Computed values

Within PBEsol+DMFT, Fe2Si (space group P-3m1) is found to have a largest screened d-shell local moment in the paramagnetic phase of 2.303 Bohr magnetons and a largest instantaneous d-shell magnetic moment of 2.574 Bohr magnetons.
A neutral missing Gd atom (v_Gd) (site 2 of 2) in Gd2O4Zn (space group C2/m, monoclinic) (28-atom supercell) was studied in HISS (remark: doubtful: the result may owe much to the strain of another method's geometry), where its calculated widest gap in the density of states around E_F equals 3.127 eV and its calculated ε(lowest unoccupied) − ε(highest occupied) equals 1.106 eV.
The (11-20) surface of RbNiInCl6 (space group P312) (9.5 Å film) was studied in HSE06, where its average nearest-neighbor distance ⟨d_NN⟩ equals 2.471 angstrom, its z_max − z_min of the slab's atomic positions equals 9.492 angstrom and its shortest interatomic distance d_min equals 2.224 angstrom.
Within AM05, a Ta substitutional on Nb (Ta_Nb) (15-fold site) in Cu3Nb4 (space group Cmmm, orthorhombic) (1/16 substitution) (remark: doubtful: it includes the strain energy of another functional's geometry) is found to have an energy of substitution of 0.0 eV.
A neutral Al-on-Mg antisite in Mg3Y3Zn2Al (space group P31m) (27-atom cell, from the pure elements) was studied in LDA (remark: doubtful: it includes the strain energy of another functional's geometry), where its formation enthalpy equals -0.4 eV.
Within r2SCAN, a Mg substitutional on In (Mg_In) in InPt2ScSr (space group I-4m2, tetragonal) (1/5 substitution) is found to have an energy of substitution of 0.2 eV.
Within r2SCAN+SOC, the (10-11) surface of Ti2Ta (space group P6/mmm) (11.3 Å film) (remark: doubtful: the cells may differ in a second way, such as a distortion that only some of them made, so their differences needn't come from the stated change) is found to have a DOS near E_F (about ±0.2 eV) of 1.774 states/eV per atom.
Mg2N2Zn(110) surface (space group I4/mmm, tetragonal) (11.1 Å thick film) was studied in HSE03 (remark: doubtful: it includes the strain energy of another functional's geometry), where its surface energy equals 0.6 J/m².